Formula; Space group; Case; Functional; Remark; Result
α-quartz SiO2(0001) with 9.7 geminal silanols per nm²; -; etch step (*O)2SiF2 + HF(g) + NH3(g) → (*O)SiF3 + *OH + NH3(g) (HF breaking the Si-O back bond, with NH3 as the proton's relay), 1.44 nm² cell; RPBE//r2SCAN+rVV10; "r2SCAN+rVV10 missed its lab check on barriers; a barrierless path may exist; a higher saddle may lie on the way; the saddle covers only a later part of the step; the saddle covers only part of the step"; reverse activation energy from the adsorbed products 0.35 eV
hydroxylated monoclinic HfO2(001), with 7.6 bridging OH per nm², then modified (added HCl: 0.9 per nm²); -; recoil ejection of Cl from the surface, kick along the outward normal to the Cl atom, which has 1 Cl-Hf bond to the surface and is outermost, 1.06 nm² cell at 0 K, one trajectory after a recoil of 6.365 eV; r2SCAN molecular dynamics; -; "force on chlorine directed back towards the surface at 8.8 fs 1.44 eV/Å; force on chlorine directed back towards the surface at 17.8 fs 1.52 eV/Å; force on chlorine directed back towards the surface at 28.3 fs 1.23 eV/Å; force on chlorine directed back towards the surface at 38.8 fs 0.98 eV/Å; force on chlorine directed back towards the surface at 50.8 fs 0.78 eV/Å"
cubic Cu; Fm-3m, no. 225; random substitution of copper by rhodium, 2.9 per 100 lattice sites; r2SCAN on PBEsol geometries; -; N(E_F) 0.29 states/(eV atom)
amorphous In-Ga-Zn-O (In:Ga:Zn = 3:2:1); -; "O atom (bonded to 3 In; 3.12 Å from the defect) at an O vacancy holding one H (charge +1; as H on metal; the missing O was bonded to 2 In and 2 Ga; nearest metals Ga at 1.8 Å, Ga at 2.1 Å, In at 2.5 Å, In at 2.6 Å and In at 3.6 Å)"; r2SCAN; "such values missed their lab check; a learned potential made the glass"; "¹⁷O quadrupole coupling constant (C_Q) 6.53 MHz; asymmetry parameter of the nuclear quadrupole interaction 0.29"
β-Si3N4(0001) with surface densities of 6.0 nm⁻² for NH2 and 6.0 nm⁻² for NH; -; "band of the scissor of NH2 bonded to Hf and Si (mixed with the scissor of NH2 bonded to Hf; 3 modes per cell) at the reacting site after the step N-HfCl2(NH2)* + NH3 → N-HfCl(NH2)2* + HCl (earlier: HfCl4 binds at N-H and loses Cl as HCl, then NH3 replaces the grafted group's Cl with NH2, releasing HCl), 1.5 nm² cell"; r2SCAN+rVV10; "such values missed their lab check in r2SCAN+rVV10; the product may have lower forms"; "intensity-weighted band center in the harmonic approximation 1573 1/cm; ν̃_harm with H replaced by ²H 1167 1/cm"
Ti(NMe2)4 adsorbed on Ge(100)-(2×1), with one OH and one H on each dimer, and every OH on the same side of the row; -; coverage 0.78 per nm², intact; RPBE-D3//r2SCAN+rVV10; "not checked against measurements; at best metastable, as a reacted form is lower in r2SCAN+rVV10"; adsorbate binding energy E_b (more negative = stronger binding) -0.65 eV
P63mc phase of ZnO incorporating 2.6×10²¹ Ge atoms per cm³ in place of 6.25% of its Zn atoms; -; periodic array of neutral dopants, at the undoped r2SCAN lattice, site symmetry m, no spin-orbit coupling; HSE06 on r2SCAN geometries; not checked against measurements; "valence-band shift ΔE_v relative to the undoped crystal, aligned at the host cores -0.072 eV; remaining spectral weight at the top of the valence band 67 %; percentage contribution of germanium to the valence band maximum (VBM) 0.5 %"
Ga-Zn-O in the amorphous phase (Ga:Zn at. ratio 2:1); -; "O atom (of a hydroxyl; neighbours Ga at 1.84 Å (which has 4 O), Ga at 1.93 Å (5 O); H at 1.008 Å; 1.01 Å from the defect) at interstitial H (charge +1; as a hydroxyl; nearest metals Ga at 2.3 Å, Ga at 2.5 Å, Ga at 2.5 Å, Ga at 2.7 Å and Zn at 2.8 Å)"; r2SCAN with half a core hole; "such values missed their lab check; a learned potential made the glass; includes a lasting rearrangement of the glass"; "O K-edge absorption onset shift relative to the same atom without the defect 1.65 eV; shift of the intensity-weighted mean energy of the O K-edge absorption vs. the same atom with the defect absent 1.53 eV"
AlH(CH3)2 adsorbed on the Al/Ni-terminated (110) surface of NiAl precovered with 2.4 dmap per nm²; -; 1.64 nm² cell, dmap: 1-dimethylamino-2-propoxide; r2SCAN+rVV10//rev-vdW-DF2; "the same calculation in rev-vdW-DF2 missed its lab check on clean surfaces; the layer rearranges into a higher form than its reference, and a lower one may exist; an adsorbed state may be short-lived; the layer has a lower arrangement that the search missed"; adsorption energy ΔE_ads (exothermic negative) -2.04 eV
SiH2Cl2(ads) → SiHCl2(ads) + H(ads) on Si-terminated PtSi(011), axes b < a < c, at an Pt precoverage of 17.7 nm⁻²; -; 1.58 nm² cell; harmonic transition-state theory on r2SCAN+rVV10//rev-vdW-DF2; "the same calculation in rev-vdW-DF2 missed its lab check on clean surfaces' barriers; an adsorbed state may be short-lived; it may split as it lands"; "log10 of the rate constant of the forward reaction in s⁻¹ at 200 °C 12.1; log10 of the rate constant of the forward reaction in s⁻¹ at 300 °C 12.1; log10 of the rate constant of the forward reaction in s⁻¹ at 400 °C 12.1"
gaseous Cu(acac)(thf); -; name: (acetylacetonato)(tetrahydrofuran)copper; binary-encounter-Bethe (BEB) theory on G0W0 levels//ωB97X-D3(BJ); not checked against measurements; "50 eV total electron ionisation (EI) cross-section 30.7 Å²; 70 eV total electron ionisation (EI) cross-section 33.3 Å²; 100 eV total electron ionisation (EI) cross-section 33.3 Å²; 200 eV total electron ionisation (EI) cross-section 28.0 Å²; 500 eV total electron ionisation (EI) cross-section 17.4 Å²; 1000 eV total electron ionisation (EI) cross-section 10.9 Å²"
AlN; -; Ge-for-Al substitution next to a N vacancy, net spin 0 μB at charge +2 and 1 μB at charge +1; HISS; such values missed their lab check; "luminescence band width at 0 K for capture of an electron by the defect with charge +2 0.51 eV; FWHM at 0 K of the luminescence from hole capture by a centre of charge +1 0.51 eV"